diffusion of silicon along the Σ3 (111)[1-10] symmetrical tilt grain boundary in face-centered cubic aluminum / RPBE (remark: the same calculation in r2SCAN missed its lab check) / segregation energy referenced to the solute's lowest-energy site in bulk Al (negative values favor segregation): -0.02 eV